Simulation summary

Within DFT-r2SCAN, As substituting for Si at the Σ19 (331)[1-10] symmetric tilt grain boundary in diamond-cubic Si (substituting for Si 3.9 Å from the boundary plane, charge +1, one solute atom per 0.97 nm²) (remark: not checked against measurements; no finite-size charge correction) is found to have a segregation energy ΔE_seg from a bulk Si substitutional site (negative if bound) of 0.00 eV.